Compound	Case	Theory	Remark	Transition-state energy (relative to the separated reactants) [eV]	Activation barrier (from the adsorbed state) [eV]
amorphous SiO2 with 4.1×10¹⁴ OH/cm²	reaction MoF6 → MoF5* + F* at a full inhibitor layer of (dimethylamino)trimethylsilane (bound by SiMe3(NMe2) + H* → SiC3H9* + C2H7N; 2.8 per nm²), less one molecule per cell,, 1.45 nm² surface unit cell	r²SCAN+rVV10	not checked against measurements; an unconfirmed saddle; one patch of a glass that a learned potential made; the slab has a lower form	0.10	0.52